DFT results

- Co1 In3 Ni2 (P4/mmm): WC net magnetic moment 0.12 μB/atom
- BaLaFeSnO6 (Pc), spins alternating (001) planes: GGA-PBEsol net magnetic moment 0.00 μB/atom
- antifluorite potassium hexachlororhenate, +1.5% uniaxial deformation along [001]: HSE06 (remark: not the ground state) net magnetic moment 0.33 μB/atom
- Na3CrH6 (C2/m): mBJ net magnetic moment 0.30 μB/atom
- B2 Mn2 Y1 (I4/mmm): HSE06 net magnetic moment 0.92 μB/atom
- RuAl4Ni5 (P3m1): PBEsol+SOC net magnetic moment 0.18 μB/atom
- L12 Fe3Ga (Pm-3m), parallel spin alignment: SOGGA net magnetic moment 1.71 μB/atom
- Cr1 Cu2 Ga1 O4 (P-3m1), spiral magnetic structure, 120° turn angle: LDA net magnetic moment 0.00 μB/atom
- Fe9 Se8 (Fm-3m): r²SCAN (remark: doubtful) net magnetic moment 1.17 μB/atom
- Fe9 Hf2 Sc1 (R-3m), -4.5% uniaxial deformation along [0001]: GGA-PBEsol (remark: doubtful) net magnetic moment 1.03 μB/atom
- PtNi6Ge (P-6m2), spins ferromagnetic: LDA net magnetic moment 0.14 μB/atom
- Fe7 Si1 (I4/mmm): HSE06 net magnetic moment 2.32 μB/atom
- B19 TiAu (Pmma), at 7.5 GPa: r²SCAN (remark: doubtful) net magnetic moment 0.54 μB/atom
- PtPdNiGa (Pmmm): r²SCAN net magnetic moment 0.21 μB/atom
- Ca1 F6 Mn1 Zn1 (P312): r²SCAN net magnetic moment 0.56 μB/atom
- post-perovskite ferric oxide, -1.6% equibiaxial strain in (001): GGA-PBEsol net magnetic moment 1.19 μB/atom; vs lab value: unstrained Fe2O3 (γ, defect spinel, Fd-3m): saturation moment per atom 0.472 μB (4.2 K)